DFT results

tetragonal Sn2Ru4TiZr (P4/mmm) by r2SCAN+rVV10 => elastic shear modulus 123 GPa, elastic modulus (E) 311 GPa
trigonal Au3Si4P4H (P3m1) by DFT (r2SCAN) => net spin moment 0.0 Bohr magnetons per atom
monoclinic KNa5P2O8 (P21) by DFT (r2SCAN) => volume per atom 14 Å³ per atom
rhombohedral ScZnCuTl2Te4 (R3m) by DFT (r2SCAN) => net spin moment 0.0 Bohr magnetons per atom
rutile CrO2 (P42/mnm) by DFT (r2SCAN) => hyperbolic window width ΔE 0.00 eV, CIELAB chroma 10, lightness L* 47, a* (redness/greenness) 0.00, yellowness (b*) -10, lowest plasma energy ħω_p over all polarisations 1.93 eV
tetragonal MgUAsN (P4/nmm) by DFT (r2SCAN) (remark: the magnetic order is undecided) => net spin moment 0.5 Bohr magnetons per atom
hexagonal Ba3Ti3O12B2(10-11) surface (P-62m) by DFT (r2SCAN) (remark: may be polar) => surface energy per unit area 1.2 J/m²
monoclinic Tm3Ca2As3TeS (Cm), temperature: 300 by hybrid DFT (HSE06) => component of the lattice thermal conductivity tensor along c at 300 K (DFT-HSE06, BTE) 3.55 W/(m·K)